Calculated properties

Calculations on tetragonal K2Na3Cd5O5F5 [P4mm] with r²SCAN yield a magnetization M of 0.00 μB per atom.
Calculations on orthorhombic copper chromate (CuCrO4) [Cmcm] with a test of r²SCAN+U's magnetic order (no splitting calculated) yield a HSE06-calculated average altermagnetic (AM) splitting of opposite-spin bands of 0.000 eV.
Calculations on La2TeI2 [P-3m1] with PBE yield an average volume per atom of 42.5 Å3/atom.
Calculations on trigonal CsNi3PbSn4 [P3m1] with r²SCAN yield an average volume per atom of 26.6 Å3/atom.
With PBE, we obtain for tetragonal LuAsTe [P4/nmm] a calculated band gap E_g of 0.00 eV.
With HSE06, we obtain for Cs2SiP2 [Ibam] a calculated band gap E_g of 2.01 eV.
Calculations on cubic CaNiO2 [Fd-3m] with r²SCAN+U yield a magnetization M of 0.50 μB per atom.
With PBE, we obtain for cubic Fe2ZrSn [Fm-3m] an average volume per atom of 15.2 Å3/atom.
As measured, NaNO2 (Imm2) has a formation enthalpy of -85.9 kcal/mol (298 K). With r²SCANh, we obtain for ferroelectric sodium nitrite a heat of formation of -0.92 eV/atom.
Calculations on triclinic Cs2Ni2As2O3(AsO4)2 [P1] with HSE06 yield a calculated direct band gap of 3.28 eV and a mass per unit volume of 4.01 g/cm³.
Calculations on tetragonal Ba2SnPoO6 [I4/m] with r²SCANh yield a calculated band gap E_g of 2.69 eV.
Calculations on monoclinic CsHgSbTe3 [Cc] with r²SCAN+rVV10 yield an average volume per atom of 36.6 Å3/atom.
With r²SCAN+rVV10, we obtain for Zr5CuSb3 [P63/mcm] an average volume per atom of 20.6 Å3/atom.
Calculations on monoclinic Ga2AlTe3 [C2/m] with r²SCAN+rVV10 yield a calculated band gap E_g of 1.56 eV.
With r²SCAN+D4, we obtain for NbTeI3 [P2/c] a heat of formation of -0.56 eV/atom.
With r²SCAN, we obtain for RbFe2P4 [I4/mmm] a magnetization M of 0.00 μB per atom.
With r²SCAN+U, we obtain for orthorhombic lithium copper vanadate a mass per unit volume of 4.34 g/cm³ and an energy relative to the most stable decomposition products of 0 meV/atom.
With r²SCAN, we obtain for cubic lanthanum manganite (LaMnO3) [Im-3] a magnetization M of 0.80 μB per atom.
With r²SCAN, we obtain for BaTiFeAs2 [P42/mmc] a heat of formation of -0.95 eV/atom.
Calculations on orthorhombic YIr3Si2 [Imma] with r²SCAN yield an incompressibility of 218 GPa.
Calculations on orthorhombic V3C2 [Fddd] with r²SCAN yield a magnetization M of 0.00 μB per atom.
With r²SCAN, we obtain for Fe2BeB2 [Cmmm] a heat of formation of -0.24 eV/atom.
Calculations on tetragonal Sr2OTe [I-42d] with HSE06 yield a calculated band gap E_g of 3.00 eV.
With r²SCAN, we obtain for trigonal VNi3Al2 [P-3m1] a calculated band gap E_g of 0.00 eV.